Computed values

Within DFT (r2SCAN), CaMgMo2O8 (P422) (remark: doubtful) is found to have a harmonic average of the effective mass of holes over crystal directions of 1.837 m0.